{"formula": "Zn4SSe2Te", "sg": "Pmm2, no. 25", "xc": "r²SCAN", "hole conductivity effective mass (directional harmonic mean) [m₀]": 0.304}
{"formula": "Mg2SiGeO6", "sg": "R3, no. 146", "xc": "PBEsol", "hole conductivity effective mass (directional harmonic mean) [m₀]": 2.128, "polycrystalline shear modulus in the Voigt-Reuss-Hill approximation [GPa]": 111.6, "VRH Young's modulus [GPa]": 279.8, "highest zone-center phonon frequency of the computed cell [1/cm]": 729.4, "ΔH_mix relative to MgGeO3 (R-3) and MgSiO3 (R-3) [meV atom⁻¹]": 5.590, "Poisson's ratio (Hill)": 0.253}
{"formula": "Al3AsSb2", "sg": "Imm2, no. 44", "xc": "LMBJ", "hole conductivity effective mass (directional harmonic mean) [m₀]": 0.256}
{"formula": "ZnLiH3", "sg": "R-3c, no. 167", "xc": "optB88-vdW", "hole conductivity effective mass (directional harmonic mean) [m₀]": 2.273, "polycrystalline shear modulus in the Voigt-Reuss-Hill approximation [GPa]": 14.47, "VRH Young's modulus [GPa]": 36.40, "highest zone-center phonon frequency of the computed cell [1/cm]": 1638, "Poisson's ratio (Hill)": 0.258, "longitudinal wave velocity of the polycrystalline aggregate [km s⁻¹]": 4.184}
{"formula": "Sc4ZnP4S", "sg": "R3m, no. 160", "xc": "PBEsol", "hole conductivity effective mass (directional harmonic mean) [m₀]": 2.345, "polycrystalline shear modulus in the Voigt-Reuss-Hill approximation [GPa]": 6.08, "VRH Young's modulus [GPa]": 17.70, "single-crystal elastic constant C11 [GPa]": 76.33, "single-crystal elastic constant C12 [GPa]": 52.78}
{"formula": "ordered K0.4Na0.6H", "sg": "C2/m, no. 12", "xc": "BEEF-vdW", "hole conductivity effective mass (directional harmonic mean) [m₀]": 2.394}
{"formula": "PbMgCs2Se2S2", "sg": "C2, no. 5", "xc": "TASK", "hole conductivity effective mass (directional harmonic mean) [m₀]": 1.060}
{"formula": "Cd2MgBe3Se6", "sg": "C2, no. 5", "xc": "PBEsol", "hole conductivity effective mass (directional harmonic mean) [m₀]": 0.337, "polycrystalline shear modulus in the Voigt-Reuss-Hill approximation [GPa]": 26.63, "VRH Young's modulus [GPa]": 69.96, "highest zone-center phonon frequency of the computed cell [1/cm]": 497.0, "ΔH_mix relative to BeMgSe2 (P-4m2) and BeCdSe2 (P-4m2) [meV atom⁻¹]": -1.568, "Poisson's ratio (Hill)": 0.314}
{"formula": "PdSrO3", "sg": "P6322, no. 182", "xc": "PBEsol", "hole conductivity effective mass (directional harmonic mean) [m₀]": 2.467, "polycrystalline shear modulus in the Voigt-Reuss-Hill approximation [GPa]": 42.15, "VRH Young's modulus [GPa]": 110.7, "single-crystal elastic constant C11 [GPa]": 126.7, "single-crystal elastic constant C12 [GPa]": 71.24}
{"formula": "ZnBeTe2", "sg": "Pmc21, no. 26", "xc": "PBEsol", "hole conductivity effective mass (directional harmonic mean) [m₀]": 0.322, "polycrystalline shear modulus in the Voigt-Reuss-Hill approximation [GPa]": 30.69, "VRH Young's modulus [GPa]": 77.60, "Poisson's ratio (Hill)": 0.264, "longitudinal wave velocity of the polycrystalline aggregate [km s⁻¹]": 4.168, "transverse sound velocity v_t of the polycrystalline aggregate [km s⁻¹]": 2.360}
{"formula": "CsK2F3", "sg": "P-3m1", "xc": "r²SCAN", "remark": "doubtful", "hole conductivity effective mass (directional harmonic mean) [m₀]": 4.061}
{"formula": "LiK2Sb", "sg": "F-43m, no. 216", "xc": "PBEsol", "hole conductivity effective mass (directional harmonic mean) [m₀]": 0.371}
{"formula": "LaIn2BiTe6", "sg": "Cm, no. 8", "xc": "r2SCAN+D3(BJ)", "hole conductivity effective mass (directional harmonic mean) [m₀]": 0.373}
{"formula": "AuSbSe2", "sg": "R-3m, no. 166", "xc": "MGGAC", "hole conductivity effective mass (directional harmonic mean) [m₀]": 0.589}
{"formula": "AlCuBr4", "sg": "I-4, no. 82", "xc": "SOGGA", "remark": "doubtful", "hole conductivity effective mass (directional harmonic mean) [m₀]": 3.106}
{"formula": "SnSrS2", "sg": "R-3m, no. 166", "xc": "TASK", "hole conductivity effective mass (directional harmonic mean) [m₀]": 0.401}
{"formula": "LiNaRbAs", "sg": "R3m, no. 160", "xc": "r²SCAN", "remark": "doubtful: the gap is so narrow that the bands may be inverted", "hole conductivity effective mass (directional harmonic mean) [m₀]": 0.673}
{"formula": "Lu2Sn2O7", "sg": "C2/m", "xc": "PBEsol+D3(BJ)", "hole conductivity effective mass (directional harmonic mean) [m₀]": 2.006}
{"formula": "ordered Cs1.5Rb0.5Se", "sg": "P-4m2, no. 115", "xc": "LDA", "hole conductivity effective mass (directional harmonic mean) [m₀]": 1.945, "polycrystalline shear modulus in the Voigt-Reuss-Hill approximation [GPa]": 4.30, "VRH Young's modulus [GPa]": 11.93, "single-crystal elastic constant C11 [GPa]": 23.90, "single-crystal elastic constant C12 [GPa]": 16.63}
{"formula": "Cd4RbP2As", "sg": "P4/mmm, no. 123", "xc": "MS1", "hole conductivity effective mass (directional harmonic mean) [m₀]": 0.240}
{"formula": "ordered BaSe0.75Te0.25", "sg": "Pmmm, no. 47", "xc": "PBEsol", "hole conductivity effective mass (directional harmonic mean) [m₀]": 0.438, "polycrystalline shear modulus in the Voigt-Reuss-Hill approximation [GPa]": 21.30, "VRH Young's modulus [GPa]": 53.79, "Poisson's ratio (Hill)": 0.262, "longitudinal wave velocity of the polycrystalline aggregate [km s⁻¹]": 3.582}
{"formula": "Ga2Al2As2PSb", "sg": "P2", "xc": "r2SCAN+SOC", "hole conductivity effective mass (directional harmonic mean) [m₀]": 0.177, "ΔH_mix relative to Ga2Al2As3Sb (Cmm2) and Ga2Al2P3Sb (Cmm2) [meV atom⁻¹]": 2.777}
{"formula": "GaIn2AlO6", "sg": "P-6m2, no. 187", "xc": "r²SCAN", "remark": "doubtful", "hole conductivity effective mass (directional harmonic mean) [m₀]": 1.907}
{"formula": "Zn4Hg4Se3S5", "sg": "P1, no. 1", "xc": "LDA", "hole conductivity effective mass (directional harmonic mean) [m₀]": 0.117, "ΔH_mix relative to HgZnS2 (Pna21) and HgZnSe2 (Pna21) [meV atom⁻¹]": 1.303}